Simulation summary

stibnite Sb2S3 [Pnma], interstitial Ar / r2SCAN+rVV10 (remark: the guest may have taken a host atom's site) / argon Bader net charge at a total defect charge of +2: -0.04 e